Computed values

Calculations on ZrCuIn₂ in P4/mmm, #123 (in the unit cell of ZrAgIn₂) with MACE-MPA-0 (machine-learned potential) (remark: without LO-TO splitting) yield a top optical phonon of 163 cm⁻¹. Calculations on TiAlH₆ in R3̄, #148 with PET-OMat-S (machine-learned potential) (remark: doubtful: it relaxed to a cell whose proportions differ from the given one's by over 8%; without LO-TO splitting) yield a top optical phonon of 1833 cm⁻¹.